When P63/mmc La(0001) on Cmc21 Si2N2O(010) is calculated with r²SCAN+rVV10 (remark: this method failed a lab check: work of separation), the work of separation (WoS) is 2.84 J/m^2.

When Cu(111) on Ni2Si(100) (Co2Si structure) is calculated with r²SCAN+rVV10, the interfacial cleavage energy is 3.36 J/m^2, the interfacial work of adhesion (bounded above by 2γ of the metal) is 3.36 J/m^2, the θ_c is 36 degrees and the interface spacing is 1.63 Å.

We ran r²SCAN+rVV10 on a CaZrO3 (010) (Pnma)/TiAl (110) (P4/mmm) stack (remark: it rests on a soft mode; this method missed its lab check) and found that its cross-plane DC dielectric constant of the film is 47.4.

We ran r²SCAN+rVV10 on Sn(100) on B-ended AlB2(10−14) (aluminium diboride structure) and found that its interfacial cleavage energy is 1.35 J/m^2, its interfacial work of adhesion (bounded above by 2γ of the metal) is 1.19 J/m^2, its θ_c is 0 degrees and its interface spacing is 1.85 Å.